## TaNbRe2 (space group Fm-3m)
r2SCAN results
average interband ε2 from 800 to 2500 nm: 23.5
mean absorption cross section per unit volume of a small sphere in water at wavelengths from 700 to 1350 nm: 1.9 μm² per μm³
mean absorption cross section per unit volume of a small sphere in water at wavelengths from 400 to 700 nm: 9.4 μm² per μm³

## trigonal CsSi2 (space group P-3m1), spin-orbit: if heavy
isotropic Eliashberg theory in r2SCAN results
superconducting Tc within the isotropic approximation to Eliashberg theory: 1.1 K

## tetragonal Li2CaSnS4 (space group I-42m), (103) face
r2SCAN+rVV10 results
remark: perhaps lowered by a distortion
γ_surf: 0.63 J m-2

## orthorhombic CsNbO2F2 (space group Amm2)
r2SCAN results
average volume per atom: 17.3 Å³/atom